{"compound": "monoclinic Ga1 Li1 N3 Nb1", "space_group": "P2₁", "method": "r²SCAN", "G [GPa]": 60, "tensile modulus [GPa]": 152}
{"compound": "rhombohedral Ba3 Cu26 O16", "space_group": "R32", "method": "r²SCAN+U", "calculated density [g/cm^3]": 5.71, "E_compound − E_competing phases [meV atom⁻¹]": 45}
{"compound": "monoclinic Ge1 In1 Te2", "space_group": "P2₁/c", "system": "(140) surface plane", "method": "r²SCAN+rVV10", "remark": "perhaps lowered by a distortion", "surface energy σ [J/m2]": 0.3}
{"compound": "tetragonal Be4 Te5 Zn1", "space_group": "I-4", "method": "G₀W₀@r²SCAN (with r²SCAN's spin-orbit coupling added)", "smallest direct bandgap in single-shot GW (G₀W₀) with spin–orbit effects [eV]": 3.69, "theoretical G0W0+SOC direct–fundamental gap difference [eV]": 0.73}
{"compound": "hexagonal Al1 In1 Y1", "space_group": "P6₃/mmc", "system": "(11-20) surface plane", "method": "r²SCAN", "surface energy σ [J/m2]": 1.0}
{"compound": "cubic Al1 Sb1", "space_group": "Pm-3n", "method": "r²SCAN", "G [GPa]": 18, "tensile modulus [GPa]": 48, "measured": "Al1 Sb1 (zincblende, F-43m): shear modulus = 31.1 GPa (isotropic polycrystal average), Young's modulus = 79.4 GPa (isotropic polycrystal average)"}
{"compound": "TlCu3S2", "space_group": "Pbcn", "method": "phonons at Γ and the response to a field (r²SCAN)", "relative permittivity εr (static, AMSET input)": 23.1, "effective energy of the polar optical phonons [meV]": 8}
{"compound": "ZnAlON", "space_group": "P3m1", "system": "temperature: 300, grain: 20", "method": "HSE", "HSE06 lattice thermal conductivity κ_lat in the c direction at room temperature from the phonon Boltzmann equation [W m⁻¹ K⁻¹]": 49.87}
{"compound": "trigonal B2 Be1 C2 Mg2 Si1", "space_group": "P3m1", "system": "spin-orbit: if heavy", "method": "r²SCAN", "line resistivity at 8 nm linewidth and 300 K (square cross-section, r2SCAN with any spin-orbit coupling correction) [μΩ cm]": 85.0}
{"compound": "Zn5Be4Fe3Si6O24", "space_group": "P1", "method": "r²SCAN+U", "remark": "the magnetic order is undecided", "net magnetic moment μ [μB per atom]": 0.3}
{"compound": "orthorhombic Mg2 O12 Si5", "space_group": "Pmma", "method": "r²SCAN", "volume [Å³/atom]": 15}
{"compound": "P2O5", "space_group": "P4122", "system": "(110) surface", "method": "r²SCAN", "surface energy σ [J/m2]": 0.4}
{"compound": "rhombohedral Al1 C1 N1 Si1", "space_group": "R3m", "method": "HSE", "theoretical Eg^dir [eV]": 3.47, "calculated density [g/cm^3]": 3.25, "E_compound − E_competing phases [meV atom⁻¹]": 51}
{"compound": "rhombohedral In1 Sb1 Te1 Zn1", "space_group": "R3m", "method": "HSE", "theoretical energy gap [eV]": 1.0}
{"compound": "rhombohedral Bi1 I1 Sr2", "space_group": "R-3m", "method": "r²SCAN+rVV10", "volume [Å³/atom]": 40}
{"compound": "cubic Lu1 Pt6 Y1", "space_group": "Fm-3m", "system": "(331) surface plane", "method": "r²SCAN", "surface energy σ [J/m2]": 2.0}